Calculated properties

We ran r2SCAN+rVV10 on the Cr(110)/Fe2P-type Pd₂Si(112̄1) interface and found that its wetting angle θ is 73 °.

We ran r2SCAN+rVV10 on the Cr(110)/Al-ended 312 MAX-type Ti₃AlC₂(0001) interface and found that its wetting angle θ is 74 °.

We ran r2SCAN+rVV10 on the Zn(0001)/SrO-ended cubic perovskite-type SrTiO₃(001) interface (remark: this method failed a lab check: a work of adhesion's change between two substrates) and found that its wetting angle θ is 86 °.

We ran r2SCAN+rVV10 on the NiAl(110)/rhenium diboride-type ReB₂(101̄0) interface (remark: the work of adhesion missed its lab check) and found that its wetting angle θ is 0 °.

When Au(001) on Ni2Si(100) (Co2Si structure) is calculated with r2SCAN+rVV10, the wetting angle θ is 0 °.

We ran r2SCAN+rVV10 on the Be(0001)/Y-ended aluminium diboride-type YB₂(0001) interface and found that its wetting angle θ is 49 °.

When the RuAl(110)/Mo-ended CuAl2-type Mo₂B(001) interface is calculated with r2SCAN+rVV10, the wetting angle θ is 26 °.

We ran r2SCAN+rVV10 on the Zr(0001)/Si₃N₄(101̄0) (β-silicon nitride type) interface (remark: this method failed its lab check) and found that its wetting angle θ is 29 °.